BiFe₂KAs in I4mm, #107, under biaxial strain of +1.5% in the (100) plane by WC => density of electronic states g(E) within roughly 0.2 eV on either side of the Fermi level 0.460 states/eV per atom, spin polarisation near the Fermi level 9.02 %, highest spin magnetic moment among all atomic sites 2.113 μB, mean in-plane stress σ∥ (positive = tensile) -0.028 GPa
Al₄TeSeS₂ in Fmm2, #42 by DFT-PBEsol (remark: doubtful: it relaxed to a cell whose proportions differ from the given one's by over 8%) => density of electronic states g(E) within roughly 0.2 eV on either side of the Fermi level 0.103 states/eV per atom
Pd₂Pt₂GeSi₃ in Pm, #6, applied [100]–[010] shear of +1.5% by DFT (r2SCAN) => density of electronic states g(E) within roughly 0.2 eV on either side of the Fermi level 0.240 states/eV per atom, ΔE vs. the undeformed cell 0.763 meV/atom, shear stress component 1.071 GPa
AuSbPI in Pmc2₁, #26 by PBE+D3(BJ) => density of electronic states g(E) within roughly 0.2 eV on either side of the Fermi level 0.511 states/eV per atom
BiNbSe4 in P2/m, +1.5% biaxial strain in the (100) plane by PBE+D3(BJ) => density of electronic states g(E) within roughly 0.2 eV on either side of the Fermi level 0.208 states/eV per atom, ΔE vs. the undeformed cell 3.730 meV/atom, mean in-plane stress σ∥ (positive = tensile) 1.640 GPa
Zr₂Hf₃N₅ in R3̄m, #166, -2% uniaxial deformation along [11̄00] by DFT (r2SCAN) => density of electronic states g(E) within roughly 0.2 eV on either side of the Fermi level 0.314 states/eV per atom, ΔE vs. the undeformed cell 5.489 meV/atom, uniaxial normal stress (compression negative) -7.634 GPa
CuO in P42/mmc, at 4 GPa by RPBE => density of electronic states g(E) within roughly 0.2 eV on either side of the Fermi level 0.570 states/eV per atom, average Fermi velocity 2.895 10⁵ m/s
AlAuCu₂ in F4̄3m, #216, at the lattice parameters of Cu₂AuSn by WC => density of electronic states g(E) within roughly 0.2 eV on either side of the Fermi level 0.290 states/eV per atom, average Fermi velocity 11.81 10⁵ m/s
RuMoWTa in F4̄3m, #216 by LAK => density of electronic states g(E) within roughly 0.2 eV on either side of the Fermi level 0.615 states/eV per atom, average Fermi velocity 4.316 10⁵ m/s
CGe₂Si₂ in R3m, #160, at 1 GPa by revTPSS => density of electronic states g(E) within roughly 0.2 eV on either side of the Fermi level 0.146 states/eV per atom
CoBa₂HgO₄ in P4/mmm, #123 by RPBE+U => density of electronic states g(E) within roughly 0.2 eV on either side of the Fermi level 0.219 states/eV per atom, spin polarisation near the Fermi level -29.22 %, highest spin magnetic moment among all atomic sites 2.513 μB
PdPt₃Ge₂Si₂ in Pm, #6, under biaxial strain of +1.5% in the (010) plane by DFT-PBE => density of electronic states g(E) within roughly 0.2 eV on either side of the Fermi level 0.277 states/eV per atom